Computed values

Formula, Space group, Theory, Elastic shear modulus [GPa], Modulus of elasticity [GPa]
tetragonal Ba4LaO5, I4, r²SCAN+rVV10, 40, 103
Ta5VC6, C2/m, r²SCAN+rVV10, 228, 553
orthorhombic K2ZrO3, Pnma, r2SCAN, 25, 64
orthorhombic Ca2Co2O5, Pbcm, r²SCAN+U, 57, 148
monoclinic NiIn15Se16S8, Cm, r²SCAN+rVV10, 8, 21
tetragonal Sm5Ga2Bi, I4/mcm, r2SCAN, 28, 70
orthorhombic La5Ni6In11, Cmmm, r2SCAN, 41, 105
cubic Co2GeO4, Fd-3m, r²SCAN+U, 77, 205
orthorhombic Ca2LaSi4, Immm, r2SCAN, 50, 121
PdAu3, I4/mmm, r2SCAN, 29, 81
orthorhombic Hf4N, Pmna, r2SCAN, 81, 204
rhombohedral CrSi15N32, R-3, r2SCAN, 347, 780